Computed values

## TaTiVN3 (#143)
PBEsol results
intrinsic resistivity at 300 K: 27.6 μΩ·cm

## Cd2ScZn (F-43m)
r²SCAN results
remark: doubtful: two programs disagree under PBEsol
intrinsic resistivity at 300 K: 14.5 μΩ·cm

## YTi2Ge2 (#139)
PBEsol results
intrinsic resistivity at 300 K: 30.3 μΩ·cm

## BaSrLi (I4mm)
PBEsol results
intrinsic resistivity at 300 K: 49.1 μΩ·cm